DFT-r2SCAN run on Sc4SiS2 [Cmcm], (131) surface finished: surface energy = 1.09 J/m²
DFT-r2SCAN run on Mg2Cu [Fddd], (112) face finished: surface energy = 1.09 J/m²
DFT-r2SCAN run on Li3Ti7Ir7Cu3Ga3Sb4 [R3], (11-20) face (remark: may be polar) finished: surface energy = 1.70 J/m²
DFT-r2SCAN run on TiAl7 [Fm-3m], (111) surface finished: surface energy = 0.89 J/m²
DFT-r2SCAN run on La5Th3Ge6 [Amm2], (104) face finished: surface energy = 0.91 J/m²
DFT-r2SCAN run on Li2Ga2TiGeO8 [R3], (4-3-11) face (remark: may be polar) finished: surface energy = 1.35 J/m²
r2SCAN+rVV10 run on Ni8In4MoTe8 [P63/mmc], (10-10) face finished: surface energy = 0.86 J/m²
DFT-r2SCAN run on FrRb11(OCN)11(SeCN) [P1], (30-1) surface finished: surface energy = 0.16 J/m²
r2SCAN+rVV10 run on CaMgTeSe [R3m], (11-20) face finished: surface energy = 0.62 J/m²
DFT-r2SCAN run on ZrGa2Ge [Amm2], (117) face finished: surface energy = 1.28 J/m²
DFT-r2SCAN run on Ti3Fe9Al4 [P4/mmm], (210) face finished: surface energy = 2.18 J/m²
DFT-r2SCAN run on LiCaB9 [C2/m], (100) face finished: surface energy = 2.09 J/m²
DFT-r2SCAN run on Zr2Fe3Ni [Pmma], (102) face finished: surface energy = 2.31 J/m²
DFT-r2SCAN run on TiMnFeCo [F-43m], (331) face finished: surface energy = 2.31 J/m²
DFT-r2SCAN run on ScCrO3 [Pnma], (021) surface finished: surface energy = 1.90 J/m²
DFT-r2SCAN run on InHfS2 [R3m], (0001) face finished: surface energy = 0.07 J/m²
DFT-r2SCAN run on S3O9 [R3m], (41-50) face finished: surface energy = 0.03 J/m²
DFT-r2SCAN run on NaHf2N3 [Fddd], (010) face finished: surface energy = 1.16 J/m²
DFT-r2SCAN run on ScFeOs2Al2 [P-3m1], (01-11) face finished: surface energy = 2.12 J/m²
r2SCAN+rVV10 run on In31MoSe40S8 [P1], (001) face finished: surface energy = 0.40 J/m²
DFT-r2SCAN run on Hf2W3Al [R-3m], (10-11) face finished: surface energy = 2.68 J/m²
DFT-r2SCAN run on YThSi2 [Pmma], (100) face finished: surface energy = 1.10 J/m²
r2SCAN+U run on CuTiO3 [Imm2], (001) surface (remark: may be polar) finished: surface energy = 1.04 J/m²
DFT-r2SCAN run on Pd4Sb [C2/m], (001) face finished: surface energy = 1.03 J/m²
DFT-r2SCAN run on La2O2Te [I4/mmm], (102) face finished: surface energy = 0.77 J/m²
DFT-r2SCAN run on ZnO [Cmcm], (011) face finished: surface energy = 1.06 J/m²
DFT-r2SCAN run on BaCe2O4 [Cmcm], (131) face finished: surface energy = 0.78 J/m²
DFT-PBEsol run on TiReB3 [Cmcm], (131) face finished: surface energy = 2.65 J/m²
DFT-r2SCAN run on VRe2 [I4/mmm], (116) face finished: surface energy = 3.57 J/m²
DFT-r2SCAN run on MnSn2 [I4/mcm], (101) face finished: surface energy = 0.71 J/m²
DFT-r2SCAN run on NaNbS6 [Cmcm], (111) surface (remark: perhaps lowered by a distortion) finished: surface energy = 0.06 J/m²
DFT-r2SCAN run on V3Ni9Cu3Zn [P21/m], (001) face, no spin finished: surface energy = 1.43 J/m²